{"formula": "Cr3CsK2Te6", "sg": "C2/m, monoclinic", "xc": "vdW-DF-cx", "net magnetic moment μ [μB/atom]": 0.75}
{"formula": "FeCo5Ni2", "sg": "I4/mmm", "xc": "PBEsol+SOC", "net magnetic moment μ [μB/atom]": 1.51}